* amorphous SiO<sub>2</sub> with 4.1 OH/nm², band of the O-H stretch of hydrogen-bonded OH bonded to Si (the 3rd highest in wavenumber of 3 such; one mode per cell) at the reacting site after the step O-H* + SiMe3(OMe) → O-SiMe2(OMe)* + CH4, 1.5 nm² cell: rev-vdW-DF2 (remark: such values missed their lab check in r2SCAN+rVV10; one small patch, and a learned potential made the glass; the product may have lower forms) band position (harmonic approximation) 3038 cm-1
* the aqueous cleavage of the Si-F bond of Si(OH)3-F by water, 1 further explicit water, in pure water, associative path: PBE0-D3(BJ)/SMD//B3LYP-D4 (remark: this method missed its lab check) ΔG of the reactant complex vs. separated reactants (25 °C) 5.1 kJ mol⁻¹, Gibbs energy of the addition intermediate at 25 °C measured from the isolated reactants 37.5 kJ mol⁻¹, relative Gibbs energy of TS2 at 25 °C (Si-F cleavage and 2 H transfers, separated reactants set to zero) 95.1 kJ mol⁻¹, ΔG(separated reactants → product complex) at 25 °C 30.7 kJ mol⁻¹
* As<sub>2</sub>Se<sub>3</sub> (amorphous), one CO molecule: r2SCAN+rVV10 (remark: not checked against measurements; a learned potential made the glass; in some cells a lower path may be missing, or one of the path's saddles is unconfirmed, so the barrier may be too low) median permeation activation energy E<sub>P</sub> (5 cells, maximum along the most favorable pathway through the glass, measured from the free gas) 0.84 eV, permeation barrier height ΔE‡ + ΔZPE (highest point of the easiest path through the glass minus the free gas, median of 5 cells) 0.87 eV, median of E<sub>TS</sub> − E<sub>min</sub> for diffusion over 5 cells (TS: highest point of the easiest path through the glass, min: lowest-energy site) 0.95 eV, ZPE-corrected diffusion barrier (highest point on the lowest-barrier path through the glass, relative to the most stable site, median of 5 cells) 0.95 eV
* a-Si<sub>3</sub>N<sub>4</sub> surface model with 4.3 NH<sub>2</sub> sites and 4.3 NH sites per nm², etch step (*N)2(*NH)Si(OH) + H2O(g) → (*N)2Si(OH)2···*NH2 (H2O adding across the Si-N back bond (to *NH), with a neighbouring group of the surface as the proton's relay), at the Si that starts bonded to O at 1.64, N at 1.71, N at 1.79 and N at 1.86 Å, 1.16 nm² cell: r2SCAN+rVV10 (remark: its edge-sharing tetrahedra may be unusually reactive; one patch of a glass that a learned potential made; one site of one small amorphous model; other bonds change too; the surface is metastable, as it has a lower form) ZPE correction to the reaction energy (separated reactants → product) 0.12 eV